Simulation summary

Si: silicon with 1 B and 1 Si added, structure a98b33 by PBEsol => energy change from the start -0.22 eV
MgO: MgO with 2 B and 1 H added, and 3 Mg removed, in charge state −2, structure ae6e55 by PBEsol => energy change from the start 0.11 eV
SiC: 4H-SiC with 2 Al and 3 C added, and 2 Si removed, in charge state −1, structure 0b7326 by PBEsol => energy change from the start -0.39 eV
SiO2: α-quartz with 3 Ge and 1 O added, and 3 Si removed, in charge state −2, structure ba752c by r²SCAN => energy change from the start -1.35 eV
Al2O3: α-Al2O3 with 1 C, 1 N and 1 O added, and 2 Al removed, in charge state −1, structure dc9c19 by PBEsol => energy change from the start -0.68 eV
HfO2: monoclinic HfO2 with 1 Al and 1 H added, and 1 Hf and 2 O removed, structure 96b598 by r²SCAN => energy change from the start -3.49 eV
GaN: GaN with 1 C, 1 Mg and 1 H added, and 1 Ga and 2 N removed, structure 27edab by PBEsol => energy change from the start -0.35 eV